Within GFN1-xTB (tight binding), zirconium disulfide (Pca2_1, orthorhombic) is found to have an energy relative to the P42/nmc structure of -49.41 meV/atom.